Simulation summary

r2SCAN predicts that monoclinic CuScS<sub>2</sub> (C2/m, No. 12) (at 300 K) has a median mean free path Λ of thermal energy carriers of 47 nm, a v<sub>median</sub> of heat-carrying phonons of 2.8 km/s and a median relaxation time of heat-carrying phonons of 13 ps.

r2SCAN+U gives orthorhombic LuVO<sub>3</sub> (Pnma, No. 62) an elastic compliance S<sub>11</sub> at 0 K of 3.96 1/TPa, an elastic compliance S<sub>22</sub> at 0 K of 4.39 1/TPa, an elastic compliance S<sub>33</sub> at 0 K of 4.42 1/TPa, an elastic compliance S<sub>12</sub> at 0 K of -1.36 1/TPa, an elastic compliance S<sub>13</sub> at 0 K of -1.45 1/TPa and an elastic compliance S<sub>23</sub> at 0 K of -1.03 1/TPa.

r2SCAN+U gives triclinic LuV<sub>2</sub>O<sub>6</sub> (P-1, No. 2) (at 300 K) a frequency at 50% cumulative lattice thermal conductivity of 53 cm^-1 and a frequency at 90% cumulative lattice thermal conductivity of 245 cm^-1.

r2SCAN predicts that tetragonal NbPd<sub>6</sub>Zn (P4/mmm, No. 123) has a ħω_p of 3.4 eV, an rms Fermi velocity √⟨v_F²⟩ of 0.42 ×10⁶ m/s, a ħω_ln of 13 meV, an Allen–Dynes root-mean-square phonon frequency ω<sub>2</sub> of 16 meV, a λ⟨ω²⟩ of 48 meV² and a λ-weighted median phonon energy of 14 meV.

r2SCAN with spin–orbit coupling gives electrons in CuGe2P3 (Cc) (remark: The undoped crystal's own electrons and holes change the coefficient by 10 μV/K or more up to 10¹⁸ per cm³ at 300 K, up to 10¹⁹ at 600 K and up to 10²⁰ at 900 K, and the second set's often at heavier doping and lower temperature too. Those values hang on the gap, and on giving electrons and holes the same relaxation time. r2SCAN usually makes a gap too narrow. HSE06 gives these bands a gap of 0.64 eV) a peak τ-scaled power factor σS²/τ at 300 K under the constraint abs(S) ≥ 100 μV K⁻¹ of 3.7 ×10¹⁰ W/(m K² s) and a peak τ-scaled power factor σS²/τ at 600 K under the constraint abs(S) ≥ 100 μV K⁻¹ of 27 ×10¹⁰ W/(m K² s).

PBEsol+U gives triclinic NiV<sub>2</sub>O<sub>6</sub> a high-frequency dielectric constant of 5.74, an ionic dielectric constant of 9.97, a refr. index of 2.40, an optical birefringence of 0.179, a R (below E<sub>g</sub>) of 0.169 and an electronic contribution to the polarizability of 14.3 Å³ per formula unit.

r2SCAN+rVV10 predicts that NaMgSb (P4/nmm) (at 300 K) has a κ<sub>L</sub> along a of 3.2 W/m-K, a κ<sub>L</sub> along b of 3.2 W/m-K and a κ<sub>L</sub> along c of 1.9 W/m-K.

r2SCAN predicts that alpha-Zr (P6<sub>3</sub>/mmc, No. 194) has a TCR at 300 K of 0.35 % per K, a volume resistivity at 77 K of 8.0 micro-ohm cm, a 8 nm wire resistivity at 300 K along the best of three axes of 54 micro-ohm cm, a current-weighted electron mean free path at 300 K of 3.9 nm, a Drude lifetime τ<sub>D</sub> at T = 300 K of 7.0 fs and a carrier thermal conductivity at 300 K according to the Wiedemann–Franz law of 17 W/m-K.

r2SCAN+rVV10 predicts that tetragonal MnGeOSe (P4/nmm, No. 129) (remark: has imaginary modes) has a maximum imaginary frequency in the phonon spectrum (given as negative) of -114 cm^-1, a maximum phonon frequency of 928 cm^-1 and a maximum ω<sub>LO</sub>(Γ) of 928 cm^-1.

HSE06 with spin–orbit coupling gives valence-band holes in tetragonal Nb<sub>2</sub>Ir<sub>2</sub>InSb (I-42d, No. 122) a thermopower at 900 K for a doping level of 1e+18 cm⁻³ of 577 μV/K, a thermopower at 900 K for a doping level of 1e+19 cm⁻³ of 452 μV/K, a thermopower at 900 K for a doping level of 1e+20 cm⁻³ of 267 μV/K and a thermopower at 900 K for a doping level of 1e+21 cm⁻³ of 134 μV/K.

r2SCAN gives monoclinic MgCdS<sub>2</sub> (Cm, No. 8) (remark: signs depend on the cell's orientation) an electro-optic coefficient r<sub>21</sub> of -0.82 pm/V, an electro-optic coefficient r<sub>51</sub> of 0.73 pm/V, an electro-optic coefficient r<sub>33</sub> of 0.69 pm/V and an electro-optic coefficient r<sub>13</sub> of 0.60 pm/V.

HSE06 with spin–orbit coupling predicts that mobile electrons in hexagonal YbMgGa<sub>4</sub> (P-6m2, No. 187) has a thermopower at 900 K for a doping level of 1e+18 cm⁻³ of -22 μV/K, a thermopower at 900 K for a doping level of 1e+19 cm⁻³ of -22 μV/K, a thermopower at 900 K for a doping level of 1e+20 cm⁻³ of -22 μV/K and a thermopower at 900 K for a doping level of 1e+21 cm⁻³ of -22 μV/K.